DFT results

Calculations on Ca<sub>2</sub>V<sub>3</sub>O<sub>8</sub> (calcium vanadium oxide) in C2/m with r2SCAN yield a highest spin moment of any atom of 1.030 μ_B. With PBEsol, we obtain for a two-dimensional (2D) nanosheet of AlFeP2S6 a highest spin moment of any atom of 2.732 μ_B. With PBE+U, we obtain for Cs<sub>2</sub>Co<sub>3</sub>O<sub>4</sub> (cesium cobalt oxide) in C2/c a highest spin moment of any atom of 2.630 μ_B. With LDA, we obtain for ilmenite-type MnSnO3 in R-3 (+1.5% biaxial strain in the (0001) plane) a highest spin moment of any atom of 4.715 μ_B.